Simulation summary

Calculations on a palladium-on-zirconium substitution (site 1 of 2) in Zr3HfO8 in Immm (substituted fraction x = 1/6) with vdW-DF-cx (remark: doubtful: it includes the strain energy of another functional's geometry) yield a substitution energy E_sub of 10.05 eV.